Calculated properties

crystal, space group, case, method, remark, result
PdNb2S6, C2/m, "Ti substituting for Nb, 1 in 6", HSE06+D3(BJ), -, electronic DOS in a window of about ±0.4 eV centered on the Fermi energy 0.117 states/eV per atom
BaAuGe, P63/mmc, "neutral Ge interstitial, 24-atom cell", PBEsol, -, electronic DOS in a window of about ±0.4 eV centered on the Fermi energy 0.515 states/eV per atom
hexagonal MgYZn4, P6/mmm, -, vdW-DF, -, electronic DOS in a window of about ±0.4 eV centered on the Fermi energy 0.478 states/eV per atom
Ca2RhPdN, P4/mmm, -, r²SCAN, -, electronic DOS in a window of about ±0.4 eV centered on the Fermi energy 0.418 states/eV per atom
rhombohedral Ir3S8, R-3, -, vdW-DF2, -, electronic DOS in a window of about ±0.4 eV centered on the Fermi energy 0.296 states/eV per atom
monoclinic Hf3V8Mo, Cm, -, r2SCAN+SOC, -, electronic DOS in a window of about ±0.4 eV centered on the Fermi energy 1.556 states/eV per atom
orthorhombic Sc6Ir5Pt, Cmmm, "neutral vacancy on the iridium sublattice (site 2 of 3), 36-atom supercell", r2SCAN+SOC, doubtful, electronic DOS in a window of about ±0.4 eV centered on the Fermi energy 0.363 states/eV per atom
ZrTiZnGa, I-4m2, -, PBEsol, -, electronic DOS in a window of about ±0.4 eV centered on the Fermi energy 0.763 states/eV per atom
Fe6SiGe2, P31m, "neutral Fe vacancy (13-fold site), 27-atom cell", HSE06, -, electronic DOS in a window of about ±0.4 eV centered on the Fermi energy 0.360 states/eV per atom; spin polarization ratio near the Fermi energy -23.67 %; net magnetic moment of the simulation cell (spin only) 42.07 μB; maximum site-projected spin moment 3.041 μB
monoclinic HfTa4Nb2C7, C2/m, "neutral nitrogen interstitial, 28-atom supercell", HSE06, -, electronic DOS in a window of about ±0.4 eV centered on the Fermi energy 0.233 states/eV per atom
monoclinic NbW2S3Te3, Cm, -, r2SCAN+rVV10+SOC, -, electronic DOS in a window of about ±0.4 eV centered on the Fermi energy 0.323 states/eV per atom
tetragonal Ba2Ag4SnGe3, P-4m2, "neutral vacancy on the germanium sublattice (5-fold site), 30-atom supercell", PBEsol, -, electronic DOS in a window of about ±0.4 eV centered on the Fermi energy 0.457 states/eV per atom
tetragonal ZrIr2Cu, P4/mmm, "neutral vacancy on the copper sublattice, 32-atom supercell", r²SCAN, -, electronic DOS in a window of about ±0.4 eV centered on the Fermi energy 0.736 states/eV per atom
tetragonal Mg3La4Y, P4/mmm, "strontium at the yttrium position, 1 out of 4", OFR2, -, electronic DOS in a window of about ±0.4 eV centered on the Fermi energy 1.240 states/eV per atom
L21 MnCo2Ge, -, "gold at the germanium position, 1 out of 8", r2SCAN+rVV10, -, electronic DOS in a window of about ±0.4 eV centered on the Fermi energy 0.435 states/eV per atom; spin polarization ratio near the Fermi energy 25.03 %; net magnetic moment of the simulation cell (spin only) 42.97 μB; maximum site-projected spin moment 3.341 μB
cubic Mo6PtAg, Pm-3, "nickel at the platinum position, 1 out of 4", PBEsol, -, electronic DOS in a window of about ±0.4 eV centered on the Fermi energy 0.906 states/eV per atom
tetragonal Ta2Pt9Ni, P4/mmm, "neutral vacancy on the tantalum sublattice, 24-atom supercell", PBEsol, -, electronic DOS in a window of about ±0.4 eV centered on the Fermi energy 0.976 states/eV per atom; spin polarization ratio near the Fermi energy -17.76 %; net magnetic moment of the simulation cell (spin only) 2.41 μB; maximum site-projected spin moment 0.806 μB
rhombohedral Sc4RuRh2Sn, R-3m, "bismuth at the tin position, 1 out of 4", HSE06, -, electronic DOS in a window of about ±0.4 eV centered on the Fermi energy 0.350 states/eV per atom
tetragonal Ca2PdIn, P4/mmm, "neutral vacancy on the calcium sublattice, 32-atom supercell", r2SCAN+SOC, -, electronic DOS in a window of about ±0.4 eV centered on the Fermi energy 0.440 states/eV per atom
triclinic Y6Ge2As3Se, P-1, "neutral boron interstitial, 36-atom supercell", r²SCAN, -, electronic DOS in a window of about ±0.4 eV centered on the Fermi energy 0.227 states/eV per atom
tetragonal ZrTi2C3, I4/mmm, "nitrogen at the carbon position (next to 2 Ti and 4 Zr), 1 out of 15", HSE06, -, electronic DOS in a window of about ±0.4 eV centered on the Fermi energy 0.116 states/eV per atom
Mo2Ga2C, P63/mmc, "Al substituting for Mo, 8.33% Al", HSE06, -, electronic DOS in a window of about ±0.4 eV centered on the Fermi energy 0.292 states/eV per atom
cubic CrRh7, Fm-3m, "neutral oxygen interstitial, 32-atom supercell", optPBE-vdW, -, electronic DOS in a window of about ±0.4 eV centered on the Fermi energy 1.238 states/eV per atom; spin polarization ratio near the Fermi energy 13.87 %; net magnetic moment of the simulation cell (spin only) 6.229 μB; maximum site-projected spin moment 2.250 μB
Mo3P, I-42m, -, MS-PBEl, -, electronic DOS in a window of about ±0.4 eV centered on the Fermi energy 0.676 states/eV per atom
ScAgGe, P-6m2, "Ga substituting for Ge, 1 in 12", LDA, -, electronic DOS in a window of about ±0.4 eV centered on the Fermi energy 0.329 states/eV per atom
Hf2CoSi2, C2/m, "Ge substituting for Si (next to 3 Co, 5 Hf and 1 Si), 1 in 12", HSE12s, -, electronic DOS in a window of about ±0.4 eV centered on the Fermi energy 0.439 states/eV per atom
rhombohedral Pd20Te7, R-3, "chlorine at the tellurium position (12-fold site), 1 out of 14", HSE06, -, electronic DOS in a window of about ±0.4 eV centered on the Fermi energy 0.344 states/eV per atom
Pt2Co3NiCu2Ru8, I4mm, -, r²SCAN, doubtful: the cell isn't fully relaxed, electronic DOS in a window of about ±0.4 eV centered on the Fermi energy 1.103 states/eV per atom; spin polarization ratio near the Fermi energy 7.98 %; maximum site-projected spin moment 1.870 μB
orthorhombic Hf3AlN, Cmcm, -, HSE06, -, electronic DOS in a window of about ±0.4 eV centered on the Fermi energy 0.373 states/eV per atom
monoclinic Sr4Mg4GaSn3, Pm, -, LDA, -, electronic DOS in a window of about ±0.4 eV centered on the Fermi energy 0.351 states/eV per atom
hexagonal CaZnSi, P63/mmc, "neutral vacancy on the zinc sublattice, 24-atom supercell", HSE06, -, electronic DOS in a window of about ±0.4 eV centered on the Fermi energy 0.166 states/eV per atom
CuAl5, P-6m2, "neutral Al vacancy (site 2 of 3), 24-atom cell", LDA, -, electronic DOS in a window of about ±0.4 eV centered on the Fermi energy 0.397 states/eV per atom